DFT results

one Ar atom + pristine 1L-WSe2 (1H phase, no substrate) by transition-state theory on r2SCAN+rVV10 (remark: not checked against measurements; bonds of the sheet break open; new bonds form within the sheet; assumes that the spin changes freely; rough, by a factor of ten or more; no tunnelling) -> log10 of the rate of crossing the barrier through the sheet in s⁻¹ (per opening, from the gas at 1 bar, 25 °C) -165.1, log10 of the prefactor for crossing the barrier through the sheet in s⁻¹ (per opening, from the gas at 1 bar, 25 °C) 5.5, log10 of the rate of crossing the barrier through the sheet in s⁻¹ (per opening, from the gas at 1 bar, 400 °C) -69.8, log10 of the prefactor for crossing the barrier through the sheet in s⁻¹ (per opening, from the gas at 1 bar, 400 °C) 5.7
one Ne atom on free-standing monolayer 1H-MoS2 with two neighbouring S vacancies in the upper face by transition-state theory on rev-vdW-DF2 on r2SCAN+rVV10 geometries (remark: not checked against measurements; bonds of the sheet break open; new bonds form within the sheet; rough, by a factor of ten or more; no tunnelling) -> log10 of the rate of crossing the barrier through the sheet in s⁻¹ (per opening, from the gas at 1 bar, 25 °C) -116.3, log10 of the rate of crossing the barrier through the sheet in s⁻¹ (per opening, from the gas at 1 bar, 400 °C) -48.1